Within HSE06, GaAl2BSb4 (Pm) is found to have a longitudinal speed of sound in a polycrystal of 4.866 km/s, a transverse speed of sound in a polycrystal of 2.862 km/s and an elastic Debye temperature of 318.5 K.
ordered Ga$_{0.2}$Al$_{0.8}$As$_{0.2}$Sb$_{0.8}$ (R3m) was studied in HSE06, where its volume equals 28.1 Å³/atom.
Within rVV10, ordered Al$_{0.25}$In$_{0.75}$Te$_2$ (Cm) is found to have a volume of 32.7 Å³/atom.
Within PBEsol, ordered Mg$_{0.25}$Cd$_{0.5}$Hg$_{0.25}$Se (Pmm2) is found to have a shear modulus (Hill average) of 14.95 GPa, a Young's modulus (Hill average) of 40.82 GPa, a Poisson's ratio (Hill average) of 0.365, a longitudinal speed of sound in a polycrystal of 3.506 km/s and a transverse speed of sound in a polycrystal of 1.617 km/s.
MgCa$_2$Te$_3$ (P$\bar{3}$m1) was studied in vdW-DF3-opt2, where its mean electron effective mass equals 0.38 m_e.
Within r2SCAN, Ga$_2$InNAs$_2$ (Imm2) is found to have a longest distance from N to its first shell of neighbours of 2.242 Å.
InPtMg (I4mm) was studied in HSE06, where its density of states within about 0.2 eV of the Fermi level equals 0.255 states/eV per atom and its mean Fermi velocity equals 10.08 10⁵ m/s.
ordered InP$_{0.75}$As$_{0.25}$ (P3m1) (+1.6% uniaxial strain parallel to [0001]) was studied in HSE06, where its computed band gap equals 0.91 eV.
WVGeSi3 (Amm2) was studied in PBEsol, where its formation energy equals -0.39 eV/atom.
Within r2SCAN+D3(BJ), SnLa$_2$N (R$\bar{3}$m) (at the lattice parameters of Y$_2$SnN) is found to have a density of states within about 0.2 eV of the Fermi level of 0.497 states/eV per atom and a mean Fermi velocity of 4.242 10⁵ m/s.
Within r2SCAN, Mo$_2$N (P$\bar{3}$1m) is found to have a density of states within about 0.2 eV of the Fermi level of 0.591 states/eV per atom.
Within revTPSS, ordered AlP$_{0.5}$As$_{0.5}$ (R$\bar{3}$m) (biaxially strained by +1.6% in the (0001) plane) is found to have a computed band gap of 0.00 eV.